## P63/mmc Ti3Al(10-10) on Fm-3m BaS(100)
r2SCAN+rVV10 results
shortest distance across: 2.47 Å
interface dipole: 1.41 eV

## ScTiSb (scandium titanium antimonide) (P4/nmm)
r²SCAN results
bulk modulus: 95 GPa

## monolayer PbO stacked on monolayer GeH
r2SCAN+rVV10 results
binding energy: 7.23 meV/Å²
spacing: 2.90 Å
interface dipole: -0.0324 eV

## Si0.8125Ge0.1875/Si on Si0.90625Sn0.09375(001)
HSE06 with spin–orbit coupling results
electron barrier from the first layer into the second: -0.145 eV
hole barrier from the first layer into the second: 0.0880 eV
calculated first layer's gap: 0.868 eV
calculated second layer's gap: 0.811 eV

## F4̄3m AgI (110) with a Fm3̄m CaO (100) overlayer, lattice match 2
r2SCAN+rVV10 results
work of separation: 0.365 J/m²
shortest distance across: 2.21 Å
interface dipole: -1.52 eV

## P6̄m2 ZrTe (101̄1) with a Fm3̄m Al (100) overlayer
r2SCAN+rVV10 results
shortest distance across: 2.76 Å
contact potential: 1.06 eV

## Pa3̄ PtP₂ (110)/P4₂/mnm SnO₂ (100) heterointerface
r2SCAN+rVV10 with HSE06 band edges results
valence offset (film less substrate): 2.14 eV
conduction offset (film less substrate): 1.05 eV

## Pnma Sr₂Sn (100)/Fd3̄m Si (110) heterointerface, lattice match 2
r2SCAN+rVV10 with HSE06 band edges results
valence offset (film less substrate): 0.297 eV
conduction offset (film less substrate): -0.291 eV

## Zn0.1875Cd0.8125Se/Hg0.4375Cd0.5Mg0.0625Se on Zn0.125Cd0.875Se(001)
HSE06 with spin–orbit coupling results
electron barrier from the first layer into the second: -0.544 eV
hole barrier from the first layer into the second: -0.233 eV
calculated first layer's gap: 1.48 eV
calculated second layer's gap: 0.701 eV

## Fm-3m Cu(111) on P-4m2 HgCdTe2(112) [zincblende (110)], fit 4
r2SCAN+rVV10 with HSE06 band edges results
remark: this method failed a lab check: a barrier's change between two metals on one substrate
electron barrier: -0.300 eV
hole barrier: 0.732 eV

## Pm-3n Nb3Sn(100) on I4/mmm Ba2ZrS4(001)
r2SCAN+rVV10 results
remark: this method failed a lab check: work of separation
work of separation: 1.37 J/m²

## I23 Bi12GeO20(110) on Pnma YAlO3(100)
r2SCAN+rVV10 with HSE06 band edges results
valence offset (film less substrate): 0.967 eV
conduction offset (film less substrate): -3.02 eV

## monolayer LaOCl stacked on monolayer GeI₂
HSE06 with r2SCAN's spin-orbit shift results
calculated lower sheet's gap: 2.66 eV
calculated upper sheet's gap: 5.90 eV

## R3̄m TlBiTe₂ (0001) with an I4/mmm Ba₄Sb₂O (101) overlayer
r2SCAN+rVV10 results
work of separation: 0.772 J/m²
shortest distance across: 3.21 Å
interface dipole: -1.36 eV

## R3̄c AlF₃ (112̄0)/Fm3̄m CaO (100) heterointerface, lattice match 2
r2SCAN+rVV10 with HSE06 band edges results
valence offset (film less substrate): -8.70 eV
conduction offset (film less substrate): -3.27 eV

## P4/mmm MnGa(001) on Pbam Bi2Al4O9(001), fit 2
r2SCAN+rVV10 results
shortest distance across: 1.85 Å